- reaction Mo(CH2CHCH2)Cp(CO)2* → Mo(CH2CHCH2)Cp(CO)* + CO* on Mo(110) precovered with 11.4 H per nm², simulation cell of 1.75 nm² in the surface plane: optB88-vdW//rev-vdW-DF2 (remark: the same calculation in rev-vdW-DF2 missed its lab check on clean surfaces' barriers; no saddle, as the path falls straight to the products) energy of the highest point on the proposed path relative to the gas-phase reactant -2.86 eV